orthorhombic Pt<sub>2</sub>GeSi [Pmn2<sub>1</sub>] by DFT (PBEsol) -> volume 15.5 Å³/atom